First-principles data

With optB88-vdW, we obtain for the Ta-W-Al compound Ta2WAl (P4/mmm) a DOS near EF (about ±0.4 eV) of 0.613 states/eV per atom. Calculations on half-Heusler MgPdSb (F-43m) with GGA-PBEsol yield a volume per atom of 20.5 Å³/atom. With PET-OMat-S (machine-learned potential), we obtain for substitutional lead on the phosphorus site in wurtzite-derived Mg2PN3 (1 out of 8) a substitution energy of 7.22 eV. Calculations on neutral interstitial chlorine in AlSCl (P21/m) (48-atom host supercell, chemical potentials taken from the elemental phases) with r²SCAN+D3(BJ) yield a defect formation energy of 1.48 eV. Calculations on substitutional cadmium on the magnesium site in Mg-La-Pt-Al compound MgLaPt2Al2 (P-3m1) (1 out of 6) with r²SCAN yield a DOS near EF (about ±0.4 eV) of 0.505 states/eV per atom. With PBEsol+DMFT, we obtain for the manganese iron silicide Mn2FeSi (I4/mmm) a largest long-lived d-shell local moment in the paramagnetic state of 2.391 μ_B and an instantaneous d-shell moment (maximum over sites) of 2.823 μ_B. Calculations on a neutral chlorine monovacancy in cesium cadmium thallium chloride CsCdTlCl6 (P312) (27-atom host supercell, chemical potentials taken from the elemental phases) with r²SCAN+rVV10 yield a defect formation energy of 2.00 eV. With optPBE-vdW, we obtain for a nanosheet of TeSe2 (R-3m) (layer count 5) a cleaving energy of 0.34 J/m^2. With LDA, we obtain for Hf3S5Te (P31m) an average electron effective mass of 0.55 m₀. Calculations on a (10-10) surface slab of Fe-Co-Pt compound FeCo4Pt (~10 Å thick) with GGA-PBEsol yield an electron work function of 4.38 eV. Calculations on the (11-20) face of lanthanum palladium nickel antimonide La2PdNiSb2 (P-6m2) (4.5 Å thick) with vdW-DF2 yield an ionization potential of 4.23 eV. Calculations on the (110) face of chromium nitride Cr4N (Fdd2) (9.4 Å thick) with GAM yield an electron work function of 3.73 eV. With rVV10, we obtain for the hafnium tin selenide HfSn3Se8 (P-1) an a of 3.896 Å, a cell length b of 6.822 Å and a c-axis length of 12.70 Å. Calculations on Ba substituting for Ca in CaWO4 (C2/c) (1 in 4) with r²SCAN+D3(BJ)-ATM yield a substitution energy of 0.71 eV. Calculations on substitutional palladium on the platinum site in platinum boride Pt2B (P63/mmc) (1 out of 16) with r²SCAN+SOC yield a DOS near EF (about ±0.4 eV) of 0.472 states/eV per atom. Calculations on the (010) face of barium strontium rhodium oxide BaSr2RhO5 (Immm) (8.9 Å thick) with r²SCAN yield an average nearest-neighbor distance ⟨dNN⟩ of 2.157 Å, an extent of the slab's atomic coordinates along the surface normal of 8.461 Å and a minimum nearest-neighbour distance of 1.921 Å. Calculations on the (100) surface of Rb2CrCl4 (I4/mmm) (9.9 Å film) with PBEsol+U yield a total magnetic moment per atom of 0.57 μ_B/atom. With r²SCAN, we obtain for the (100) face of samarium scandium silicide SmScSi (I4/mmm) (4.2 Å thick) a surface energy σ of 1.01 J/m^2. With r²SCAN+SOC, we obtain for the (100) face of ThPt2B2C (I4/mmm) (3.8 Å thick) a DOS near EF (about ±0.2 eV) of 0.435 states/eV per atom. With vdW-DF2, we obtain for the Mn-Co-Sn compound MnCoSn4 (C2/m) (remark: doubtful) a DOS near EF (about ±0.4 eV) of 0.574 states/eV per atom, a DOS spin polarization near EF of -5.65 % and a maximum site-projected spin moment of 3.664 μ_B. With SevenNet-0 (machine-learned potential), we obtain for Cs2K2CdP2 (R-3m) a bulk elastic modulus of 12 GPa. Calculations on the (110) face of Co-Pd-Al compound Co4PdAl5 (P4/mmm) (6.0 Å thick) with GGA-PBEsol yield a total magnetic moment per atom of 0.15 μ_B/atom. With LDA, we obtain for W2MoS4Te2 (Cm) a direction-averaged hole mass mh (harmonic mean) of 0.908 m₀. Calculations on a neutral sulfur monovacancy in NaMgSO4F (C2/c) (32-atom host supercell, chemical potentials taken from the elemental phases) with r²SCAN yield a defect formation energy of 14.37 eV. Calculations on a neutral calcium monovacancy in calcium palladium arsenide CaPdAs2 (P21/m) (32 atoms per supercell) with r²SCAN yield a DOS near EF (about ±0.4 eV) of 0.373 states/eV per atom. Calculations on the (010) face of scandium telluride Sc2Te3 (P21/m) (10.1 Å thick) with r²SCAN yield a theoretical min. direct gap of 1.036 eV. With HSE06+D3(BJ), we obtain for IrSnSe4 (C2/m) a DOS near EF (about ±0.4 eV) of 0.451 states/eV per atom. With BEEF-vdW, we obtain for neutral interstitial oxygen in calcium manganese tungsten oxide Ca2MnWO6 (P21/c) (40 atoms per supercell) (remark: not the ground state) a theoretical E_LUMO − E_HOMO of 0.000 eV. Calculations on V substituting for Cr in K2Cr2O7 (C2/c) (1 in 8) with GGA-PBEsol yield a substitution energy of 0.27 eV. With r²SCAN, we obtain for a neutral zinc monovacancy in Mg-Zn-Al compound Mg6ZnAl (P-6m2) (48-atom host supercell, chemical potentials taken from the elemental phases) a defect formation energy of 0.98 eV. With vdW-DF2, we obtain for the Fe-Co-Pt compound Fe5CoPt4 (Pmmm) a DOS near EF (about ±0.2 eV) of 0.889 states/eV per atom, a DOS spin polarization near EF of -25.08 % and a maximum site-projected spin moment of 2.713 μ_B. With PET-OMat-S (machine-learned potential), we obtain for the Pt-Pd-Ni compound PtPd3Ni4 (I4/mmm) a wavenumber of the lowest-lying optical phonon at the Brillouin zone centre (negative if imaginary) of 94.90 cm⁻¹.